Within BEEF-vdW on rescaled rev-vdW-DF2 geometries, the Si-terminated CoSi2(111) surface with one Si atom at 4.5 Å depth replaced by Ta (remark: the same calculation in rev-vdW-DF2 missed its lab check on pure metals; the thin clean slab is slightly more stable with its upper planes slid) is found to have a substitutional formation energy E_form (Ta supplied by solid tantalum, Si removed to solid silicon) of 0.59 eV and a segregation energy E_seg with respect to the same type of site at a depth of 6.1 Å (negative if this site is favoured) of 0.02 eV.
Within BEEF-vdW on rescaled rev-vdW-DF2 geometries, Ir(211) (stepped surface) with Mg on one top-plane Ir site (remark: the same calculation in rev-vdW-DF2 missed its lab check on pure metals) is found to have a substitutional formation energy E_form (Mg supplied by solid magnesium, Ir removed to solid iridium) of -1.82 eV and a segregation energy E_seg with respect to the same type of site at a depth of 4.6 Å (negative if this site is favoured) of -1.32 eV.
W in place of one Si atom in the top plane of the Ru/Si-terminated CsCl-type RuSi(110) surface was studied in rev-vdW-DF2 (remark: this method missed its lab check on pure metals), where its substitutional formation energy E_form (W supplied by solid tungsten, Si removed to solid silicon) equals 2.04 eV and its segregation energy E_seg with respect to the same type of site at a depth of 4.2 Å (negative if this site is favoured) equals -0.03 eV.
Within BEEF-vdW on rescaled rev-vdW-DF2 geometries, Ir in place of one Ni atom 0.2 Å below the Al/Ni-terminated NiAl(110) surface (remark: the same calculation in rev-vdW-DF2 missed its lab check on pure metals) is found to have an E_f(Ir_Ni) vs. solid Ir and FM bulk Ni of -0.58 eV and a segregation energy E_seg with respect to the same type of site at a depth of 4.2 Å (negative if this site is favoured) of -0.17 eV.
Si-terminated PtSi(011) with one Pt atom 1.0 Å below the surface replaced by S (axes b < a < c, S relaxes off the site) was studied in rev-vdW-DF2 (remark: this method missed its lab check on pure metals), where its reaction energy for substituting S for Pt, consuming H2S(g) and releasing H2(g) and Pt(s) equals 0.31 eV and its segregation energy E_seg with respect to the same type of site at a depth of 4.0 Å (negative if this site is favoured) equals -2.45 eV.
Within rev-vdW-DF2, the As_Ni substitutional defect 3.8 Å beneath the Ni-terminated (100) surface of δ-Ni2Si (axes b < a < c, As relaxes off the site) (remark: this method missed its lab check on pure metals; the clean slab may be magnetic; a host atom moved far off its site) is found to have an As-for-Ni substitutional energy with μ(As) = E(AsH3, gas) − (3/2)E(H2, gas) and μ(Ni) = E(FM bulk Ni) per atom of 0.99 eV.
Within rev-vdW-DF2, O substituting for one Si atom in the outermost atomic layer of Si-terminated TaSi2(10-12) (O relaxes off the site) (remark: this method missed its lab check on pure metals) is found to have a reaction energy for substituting O for Si, consuming H2O(g) and releasing H2(g) and Si(s) of -0.43 eV and a segregation energy E_seg with respect to the same type of site at a depth of 4.2 Å (negative if this site is favoured) of -3.02 eV.
Within r2SCAN+rVV10 on rescaled rev-vdW-DF2 geometries, Si-terminated IrSi(011) with one Ir atom 0.6 Å below the surface replaced by W (axes b < a < c) (remark: the same calculation in rev-vdW-DF2 missed its lab check on pure metals) is found to have a substitutional formation energy E_form (W supplied by solid tungsten, Ir removed to solid iridium) of 2.28 eV and a segregation energy E_seg with respect to the same type of site at a depth of 3.5 Å (negative if this site is favoured) of 0.47 eV.
the Sc-terminated ScSi(010) surface with one Sc atom at 2.6 Å depth replaced by C (axes c < a < b, C relaxes off the site) was studied in RPBE on rescaled rev-vdW-DF2 geometries (remark: the same calculation in rev-vdW-DF2 missed its lab check on pure metals; run without spin, though it may be magnetic; metastable, as the impurity lies lower away from the site), where its formation energy of substitutional C at the Sc site with respect to CH4(g) − 2 H2(g) and Sc(s) equals 5.86 eV.
one zinc atom incorporated on the titanium sublattice of C54-type TiSi2 at 1.0 Å below the silicon-terminated (111) face (axes a < b < c) was studied in RPBE on rescaled rev-vdW-DF2 geometries (remark: the same calculation in rev-vdW-DF2 missed its lab check on pure metals; the clean surface is partly reconstructed), where its substitutional formation energy E_form (Zn supplied by solid zinc, Ti removed to solid titanium) equals 2.08 eV and its segregation energy E_seg with respect to the same type of site at a depth of 4.7 Å (negative if this site is favoured) equals -1.22 eV.
O in place of one Ru atom 3.0 Å below the Ru(10-10) surface (O relaxes off the site) was studied in rev-vdW-DF2 (remark: this method missed its lab check on pure metals), where its reaction energy for substituting O for Ru, consuming H2O(g) and releasing H2(g) and Ru(s) equals 3.69 eV and its segregation energy E_seg with respect to the same type of site at a depth of 4.6 Å (negative if this site is favoured) equals -0.02 eV.
Within rev-vdW-DF2, Al(111) with one Al atom 2.4 Å below the surface replaced by Co (remark: this method missed its lab check on pure metals; a lower magnetic state may have been missed) is found to have an E_f(Co_Al) referenced to solid Al and FM bulk Co of -0.39 eV.
Ti_Cu in CuAl2(001) (θ phase, Al-terminated, site depth 1.0 Å) was studied in BEEF-vdW on rescaled rev-vdW-DF2 geometries (remark: the same calculation in rev-vdW-DF2 missed its lab check on pure metals), where its substitutional formation energy E_form (Ti supplied by solid titanium, Cu removed to solid copper) equals 0.53 eV and its segregation energy E_seg with respect to the same type of site at a depth of 3.5 Å (negative if this site is favoured) equals -0.67 eV.
Within RPBE on rescaled rev-vdW-DF2 geometries, Ru in place of one Cu atom 1.8 Å below the Cu(100) surface (remark: the same calculation in rev-vdW-DF2 missed its lab check on pure metals) is found to have a substitutional formation energy E_form (Ru supplied by solid ruthenium, Cu removed to solid copper) of 0.99 eV and a segregation energy E_seg with respect to the same type of site at a depth of 5.4 Å (negative if this site is favoured) of 0.06 eV.
one Ru dopant at a first-layer Mo lattice site of the Mo(110) slab was studied in rev-vdW-DF2 (remark: this method missed its lab check on pure metals), where its substitutional formation energy E_form (Ru supplied by solid ruthenium, Mo removed to solid molybdenum) equals 0.02 eV and its segregation energy E_seg with respect to the same type of site at a depth of 4.4 Å (negative if this site is favoured) equals -0.60 eV.
Within BEEF-vdW on rescaled rev-vdW-DF2 geometries, S substituting for one Rh atom 0.7 Å beneath the stepped Rh(211) surface (S relaxes off the site) (remark: the same calculation in rev-vdW-DF2 missed its lab check on pure metals; metastable, as a structure with a displaced host atom lies over 1 eV lower) is found to have a reaction energy for substituting S for Rh, consuming H2S(g) and releasing H2(g) and Rh(s) of -0.74 eV.
Within rev-vdW-DF2, the Al-terminated Al3Ti(110) surface with one Al atom at 1.1 Å depth replaced by Hf (remark: this method missed its lab check on pure metals) is found to have a substitutional formation energy E_form (Hf supplied by solid hafnium, Al removed to solid aluminum) of 0.51 eV and a segregation energy E_seg with respect to the same type of site at a depth of 4.0 Å (negative if this site is favoured) of 0.03 eV.
Cl-substituted tetragonal MoSi2(112) (Si-terminated, one Si → Cl, site depth 2.5 Å) was studied in rev-vdW-DF2 (remark: this method missed its lab check on pure metals; metastable, as a structure with a displaced host atom lies lower), where its formation energy of substitutional Cl on the Si site relative to HCl(g) − 1/2 H2(g) and Si(s) equals 3.30 eV and its segregation energy E_seg with respect to the same type of site at a depth of 4.4 Å (negative if this site is favoured) equals -0.22 eV.
one nitrogen atom incorporated on the ruthenium sublattice of RuAl at 2.1 Å below the Al/Ru-terminated (110) face (N relaxes off the site) was studied in rev-vdW-DF2 (remark: this method missed its lab check on pure metals), where its E_form(N_Ru) with respect to NH3(g) − 3/2 H2(g) and solid Ru equals 1.99 eV and its segregation energy E_seg with respect to the same type of site at a depth of 4.2 Å (negative if this site is favoured) equals -0.61 eV.
the Al-terminated Al3Ta(110) surface with one Al atom at 1.1 Å depth replaced by N (N relaxes off the site) was studied in BEEF-vdW on rescaled rev-vdW-DF2 geometries (remark: the same calculation in rev-vdW-DF2 missed its lab check on pure metals; metastable, as a structure with a displaced host atom lies lower), where its E_form(N_Al) with respect to NH3(g) − 3/2 H2(g) and solid Al equals 2.52 eV and its segregation energy E_seg with respect to the same type of site at a depth of 4.0 Å (negative if this site is favoured) equals 0.45 eV.
Pd(100) with one Pd atom 1.9 Å below the surface replaced by O (O relaxes off the site) was studied in RPBE on rescaled rev-vdW-DF2 geometries (remark: the same calculation in rev-vdW-DF2 missed its lab check on pure metals; metastable, as the impurity lies over 1 eV lower away from the site), where its reaction energy for substituting O for Pd, consuming H2O(g) and releasing H2(g) and Pd(s) equals 3.55 eV and its segregation energy E_seg with respect to the same type of site at a depth of 3.9 Å (negative if this site is favoured) equals 0.05 eV.
Within BEEF-vdW on rescaled rev-vdW-DF2 geometries, one iodine atom incorporated on the iridium sublattice of IrAl at 4.4 Å below the Al/Ir-terminated (110) face (remark: the same calculation in rev-vdW-DF2 missed its lab check on pure metals) is found to have a formation energy of substitutional I on the Ir site relative to HI(g) − 1/2 H2(g) and Ir(s) of 7.08 eV.
one ruthenium atom incorporated on the silicon sublattice of CoSi at 0.6 Å below the Co/Si-terminated (100) face was studied in RPBE on rescaled rev-vdW-DF2 geometries (remark: the same calculation in rev-vdW-DF2 missed its lab check on pure metals; the clean slab may be magnetic), where its substitutional formation energy E_form (Ru supplied by solid ruthenium, Si removed to solid silicon) equals 1.95 eV.
Within rev-vdW-DF2, Mo in place of one Nb atom 4.1 Å below the Si-terminated NbSi2(10-12) surface (remark: this method missed its lab check on pure metals) is found to have a substitutional formation energy E_form (Mo supplied by solid molybdenum, Nb removed to solid niobium) of 0.35 eV.